DFT results

1. Mn2AuS4 (Fd-3m), neutral Mn-on-Au antisite, 28-atom cell: GGA-PBEsol density of states within about 0.4 eV of the Fermi energy 0.600 states/eV per atom, spin polarization near the Fermi level -63.44 %, net magnetic moment of the simulation cell (spin only) 23.71 μB, largest atomic spin magnetic moment 3.571 μB